DFT results

When HfTi2Te6 (P-31m) is calculated with r2SCAN+D3(BJ), the a-axis lattice constant is 6.669 angstrom, the length of lattice vector c is 6.608 angstrom, the crystallographic density Dx is 6.783 g cm⁻³ and the avg. NN distance rNN is 2.788 angstrom. When Y3Co2Ga (P4/mmm) (-2.25% biaxial strain in the (001) plane) is calculated with AM05, the DOS near EF (about ±0.2 eV) is 0.604 states/eV per atom, the electron spin polarization in an energy window around EF is 10.47 % and the maximum site-projected spin moment is 0.615 μ_B.